First-principles data

near-interface H interstitial in SiO2/Si(110), interface 1, 2.2 Å deep in Si, 2 bonded Si neighbours when charged +1, 1 when charged -1 by HISS (remark: one site in one model; the same calculation in HSE06 missed its lab check) => disproportionation energy U_eff for 2 D^q → D^(q+1) + D^(q−1), q = 0 -0.57 eV
interstitial H near the interface of monoclinic HfO2(001) on amorphous SiO2, 4.7 Å into the monoclinic HfO2 from interface 1, bonded to 1 O at charge +1, bonded to 3 Hf at charge -1 by HISS (remark: one site in one model; the H stays a proton, with its electrons on the stack's own atoms; the same calculation in HSE06 missed its lab check) => disproportionation energy U_eff for 2 D^q → D^(q+1) + D^(q−1), q = 0 -2.77 eV